Simulation summary

With r2SCAN + T-matrix, we obtain for a chlorine dopant on a nitrogen site (ClN) in c-boron nitride (charge +1, 1 unpaired electron) (remark: not checked against measurements; the defect's scattering is probably a little low; a charged defect's resonance can depend on the cell's size; leaves out scattering by the defect's spin or reorientation) a lowest resonant phonon-scattering frequency (sharp or broad, from the scattering phase shifts) of 11 THz. Calculations on an interstitial iron atom (Fe$_{\mathrm{i}}$) in magnesium monoxide (charge +2, 4 unpaired electrons) with HSE06 (partly with r2SCAN force constants) + T-matrix (remark: not checked against measurements; the defect's scattering is probably a little low; a charged defect's resonance can depend on the cell's size; leaves out scattering by the defect's spin or reorientation) yield a lowest resonant phonon-scattering frequency (sharp or broad, from the scattering phase shifts) of 1.7 THz. Calculations on an interstitial silicon atom (Si$_{\mathrm{i}}$) in indium monophosphide (charge +2) with HSE06 (partly with r2SCAN force constants) + T-matrix (remark: not checked against measurements; the defect's scattering is probably a little low; a charged defect's resonance can depend on the cell's size) yield a lowest resonant phonon-scattering frequency (sharp or broad, from the scattering phase shifts) of 2.5 THz. Calculations on an arsenic dopant on a gallium site (AsGa) in β-gallia in C2/m (octahedral Ga site, neutral) with PBEsol (partly with r2SCAN force constants) + T-matrix (remark: not checked against measurements) yield a lowest resonant phonon-scattering frequency (sharp or broad, from the scattering phase shifts) of 5.2 THz. With r2SCAN + T-matrix, we obtain for a bismuth dopant on a silicon site (BiSi) in 4H-carborundum (4H polytype, hexagonal (h) Si site, charge +1) (remark: not checked against measurements; the defect's scattering is probably a little low; a charged defect's resonance can depend on the cell's size) a lowest resonant phonon-scattering frequency (sharp or broad, from the scattering phase shifts) of 3.6 THz. With HSE06 (partly with r2SCAN force constants) + T-matrix, we obtain for an yttrium dopant on a gallium site (YGa) in gallium mononitride (neutral) (remark: not checked against measurements; from a small supercell, whose images affect the defect strongly) a lowest resonant phonon-scattering frequency (sharp or broad, from the scattering phase shifts) of 3.3 THz. Calculations on Pt on C's site in C in Fd-3m (charge +1, 1 unpaired electron) with HSE06 (partly with r2SCAN force constants) + T-matrix (remark: not checked against measurements; leaves out scattering by the defect's spin or reorientation; rough, as its electronic state depends on the k-points; the force constants are rough) yield a lowest resonant phonon-scattering frequency (sharp or broad, from the scattering phase shifts) of 3.7 THz. Calculations on substitutional tantalum (TaSi) in elemental silicon (neutral, 1 unpaired electron) with r2SCAN + T-matrix (remark: not checked against measurements; leaves out scattering by the defect's spin or reorientation; rough, as its electronic state depends on the k-points; sensitive to a small gap between the defect's levels) yield a lowest resonant phonon-scattering frequency (sharp or broad, from the scattering phase shifts) of 1.9 THz. With PBEsol (partly with r2SCAN force constants) + T-matrix, we obtain for a carbon dopant on an oxygen site (CO) in alpha-aluminium oxide (neutral, 2 unpaired electrons) (remark: not checked against measurements; leaves out scattering by the defect's spin or reorientation) a lowest resonant phonon-scattering frequency (sharp or broad, from the scattering phase shifts) of 8.4 THz. Calculations on a tungsten dopant on an indium site (WIn) in IGZO in R3m (ordered model, charge +2, 1 unpaired electron) with HSE06 (partly with r2SCAN force constants) + T-matrix (remark: not checked against measurements; the defect's scattering is probably a little low; a charged defect's resonance can depend on the cell's size; leaves out scattering by the defect's spin or reorientation; the change in the bonds probably reaches beyond the atoms calculated; the real, disordered material conducts heat much less well) yield a lowest resonant phonon-scattering frequency (sharp or broad, from the scattering phase shifts) of 2.2 THz.